compound & case & theory & remark & core-electron binding energy shift ΔCEBE of Ga 2p from the Ga mean in the defect-free film [eV] \\
\hline
amorphous Ga2O3 & Ga atom (neighbours O at 1.82, 1.88 and 1.89 Å; H at 1.54 Å; nearest metal Ga at 2.89 Å; 1.54 Å from the defect) at interstitial H (charge -1; as H on metal; nearest metals Ga at 1.5 Å, Ga at 2.5 Å, Ga at 2.8 Å, Ga at 3.0 Å and Ga at 3.2 Å) & LAK ΔSCF on r2SCAN geometries & not checked against measurements; a learned potential made the glass; usually not the lowest form at this charge; includes a lasting rearrangement of the glass; without the cell's charged background, about 0.2 eV higher per unit of positive charge & -0.41 \\